Within transition-state theory on optB88-vdW//r²SCAN+rVV10 (no better than guessing on published processes), the initial uptake of tricarbonyl(trimethylenemethane)ruthenium after the inhibitor aniline (100 Pa; a full layer wherever it stays) on bare NiSi(010), in the setting Pnma, whose b is the shortest axis versus amorphous SiO2 with 4.1 OH per nm² (precursor at 10 Pa) (remark: r2SCAN+rVV10 missed its lab check on sticking probabilities; first steps on ideal surfaces, not a film's selectivity; one patch of a glass that a learned potential made; the limits are for a further step that takes 1 s or no time; the reference surface relaxed to a lower form; the slab has a lower form; this approach missed its lab check on selectivity; uptake on NiSi(010) is rough) is found to have a lower limit of the base-10 logarithm of the rate of uptake on NiSi(010) relative to that on SiO2 at 150 °C of -19.1, a lower limit of the base-10 logarithm of the rate of uptake on NiSi(010) relative to that on SiO2 at 250 °C of -18.3, a lower limit of the base-10 logarithm of the rate of uptake on NiSi(010) relative to that on SiO2 at 350 °C of -17.6, an upper limit of the base-10 logarithm of the uptake rate on NiSi(010) relative to SiO2 at 150 °C of -8.5, an upper limit of the base-10 logarithm of the uptake rate on NiSi(010) relative to SiO2 at 250 °C of -5.0 and an upper limit of the base-10 logarithm of the uptake rate on NiSi(010) relative to SiO2 at 350 °C of -2.3.